## In5Ga2As7 in R3m, neutral In vacancy defect (site 2 of 5), 42-atom supercell
DFT (PBEsol) results
remark: doubtful: it relaxed to a cell whose proportions differ from the given one's by over 8%
net spin magnetisation per cell: 0.706 μ_B
largest local magnetic moment (spin contribution): 0.061 μ_B